{"compound": "KNbOI4", "space_group": "C2", "method": "a calculation of effective masses (r2SCAN on HSE06's structure, without spin-orbit coupling)", "m*_DOS,e [mₑ]": 2.35, "m*_DOS,h [mₑ]": 3.83, "average effective mass of holes [mₑ]": 1.35, "smallest vertical gap to the next band up among states near the conduction band edge [eV]": 1.24, "m*_e along the lightest axis [mₑ]": 0.72, "maximum directional electron effective mass [mₑ]": 7.80}